compound; space group; system; method; remark; E_vac − E_CBM [eV]
K2CdSiTe4 (1 0 0) surface; I-42m, tetragonal; thickness t = 8.5 Å; DFT-PBEsol; -; 3.75
In3Al2N2P3 (11-20) surface; R3m, rhombohedral; thickness t = 3.8 Å; DFT-r2SCAN; -; 3.66
CuGeAsS; R3m; (11-20) surface, 9.6 Å film; DFT-HSE06; -; 4.61
Ag2HgI4 (1 0 1) surface; I-42m, tetragonal; thickness t = 5.7 Å; DFT (LDA); -; 4.08
PbO2 (0 0 1) surface; Pnma, orthorhombic; thickness t = 8.5 Å; DFT-HSE06; doubtful: the cells may differ in a second way, such as a distortion that only some of them made, so their differences needn't come from the stated change; 7.68
ordered CuIn0.5Ga0.5SeTe (1 0 0) surface; C2, monoclinic; thickness t = 14.7 Å; DFT-r2SCAN; -; 3.82
SrPdF6 (11-20) surface; R-3m, rhombohedral; thickness t = 10.9 Å; DFT-PBEsol; -; 6.75
SnPtO4 (1 0 0) surface; Cmmm, orthorhombic; thickness t = 6.5 Å; DFT-r2SCAN; -; 6.16
CdHg2SeTe2 (0 1 0) surface; Cmc2_1, orthorhombic; thickness t = 11.7 Å; DFT-HSE06; -; 4.28
ordered Zr0.5Ti0.5I2; -; Ti_Zr[0] in a sheet, supercell of 36 atoms; HISS; doubtful; 4.09
AlBAs2 (11-20) surface; R3m, rhombohedral; thickness t = 9.2 Å; HISS; -; 4.32
AlSCl; -; sheet; HSEsol; doubtful; 4.11
Sn5Ge3O8; Pmm2; sheet, 2 layers; DFT-HSE06; doubtful; 3.67
CsLiTeCl6 (11-20) surface; P312, trigonal; thickness t = 9.9 Å; WC; -; 4.92
InAlS2; Ima2; (010) surface, 4.5 Å film; HISS; -; 3.19
ScSiTe3; P-31m; sheet, 1 layer; r2SCAN+D3(BJ); -; 4.71
ordered Mg0.25Cd0.5Zn0.25S (11-20) surface; R3m, rhombohedral; thickness t = 6.0 Å; GAM; -; 3.68
PtSe2Br2; C2/m, monoclinic; atomically thin sheet, 2 layers thick; r2SCAN+D3(BJ); -; 5.34
suredaite (PbSnS3); -; (0 1 0) surface, thickness t = 3.9 Å; DFT-PBEsol; -; 3.87
ScMoO2; R-3m; (11-20) surface, 6.0 Å film; DFT-HSE06; -; 1.55
CoAs2O6 (11-20) surface; P-31m, trigonal; thickness t = 4.8 Å; DFT-PBEsol; not the ground state; 5.97
KRuTeO6 (11-20) surface; P312, trigonal; thickness t = 5.2 Å; DFT-r2SCAN; not the ground state; 4.00
KSrRhH6 (1 1 0) surface; F-43m, cubic; thickness t = 10.8 Å; DFT-r2SCAN; -; 1.97
YWN3; Ama2; (100) surface, 7.5 Å film; r2SCAN+SOC; -; 2.27
SrV3O8 (1 1 0) surface; C2/m, monoclinic; thickness t = 4.7 Å; rev-vdW-DF2+SOC; -; 5.57
ZrTeS4; -; atomically thin sheet; WC; -; 4.86
Cd2HgTe3 (1 0 0) surface; Imm2, orthorhombic; thickness t = 9.2 Å; DFT-r2SCAN; -; 3.93
ordered Rb0.5Li0.5Br (1 0 0) surface; Immm, orthorhombic; thickness t = 8.5 Å; DFT-PBEsol; -; 2.02
BaMnF4; Cmc21; (010) surface, 7.5 Å film; LDA+U; not the ground state; 1.96
ordered PbSn2S1.5Se1.5 (10-10) surface; P-3m1, trigonal; thickness t = 7.2 Å; r2SCAN+rVV10; -; 4.35
CaHOAt (0 1 0) surface; C2/m, monoclinic; thickness t = 6.2 Å; TM; -; 2.18
SnI2O6F2; -; Cl substituting for O (site 1 of 3) in a sheet, 1 in 18; DFT-r2SCAN; doubtful; 5.38